Task: estimate the DD-r2SCANH with spin-orbit coupling result for monoclinic potassium lead indium oxide (K<sub>2</sub>PbIn<sub>2</sub>O<sub>6</sub>) (C2/m, no. 12).
Answer: excess of the smallest direct bandgap over the fundamental bandgap at the DD-r2SCANH level 0.05 eV